{"formula": "LiCdIrH6", "sg": "F-43m", "xc": "PET-MAD-S 1.6 (machine-learned potential)", "modulus of rigidity (Hill average) [GPa]": 27.37, "modulus of elasticity (Hill average) [GPa]": 72.54, "elastic stiffness constant C11 [GPa]": 110.1, "elastic stiffness constant C12 [GPa]": 48.67, "elastic stiffness constant C44 [GPa]": 25.34, "Hill-averaged Poisson ratio": 0.325}
{"formula": "WRh6Sn", "sg": "P4/mmm", "xc": "PET-OMat-S (machine-learned potential)", "modulus of rigidity (Hill average) [GPa]": 112.0, "modulus of elasticity (Hill average) [GPa]": 287.3, "elastic stiffness constant C11 [GPa]": 344.0, "elastic stiffness constant C12 [GPa]": 161.5, "elastic stiffness constant C13 [GPa]": 163.4, "elastic stiffness constant C33 [GPa]": 317.0}